{"compound": "silicon carbide", "space_group": "P6₃mc", "system": "knocked-on carbon atom, polytype 4H, PKA site: one of the inequivalent sites, coordination: 4 Si, cell: 192 atoms, 0 K, recoil angle: ~3° to [101̄0] and 59° to a bonded neighbor's direction, impact parameter: 0.7 Å to Si at 3.5 Å along the recoil axis", "method": "r²SCAN molecular dynamics", "maximum kinetic energy of any atom other than the PKA at a recoil energy of 11.9 eV [eV]": 2.6, "maximum kinetic energy of any atom other than the PKA at a recoil energy of 14.3 eV [eV]": 2.6, "maximum kinetic energy of any atom other than the PKA at a recoil energy of 17.2 eV [eV]": 2.6, "maximum kinetic energy of any atom other than the PKA at a recoil energy of 20.6 eV [eV]": 2.1, "maximum kinetic energy of any atom other than the PKA at a recoil energy of 24.8 eV [eV]": 4.1, "maximum kinetic energy of any atom other than the PKA at a recoil energy of 29.7 eV [eV]": 6.4}
{"compound": "IGZO", "system": "knocked-on oxygen atom, layered Ga/Zn-ordered structure (b < a < c), PKA bonded to 1 Ga and 3 In, 182-atom supercell at 0 K, recoil along [1 -0.25 -0.31], 65° from aiming at a bonded neighbour, passing 0.7 Å from the O atom 4.5 Å ahead", "method": "r²SCAN molecular dynamics", "maximum kinetic energy of any atom other than the PKA at a recoil energy of 11.9 eV [eV]": 0.6, "maximum kinetic energy of any atom other than the PKA at a recoil energy of 14.3 eV [eV]": 0.7}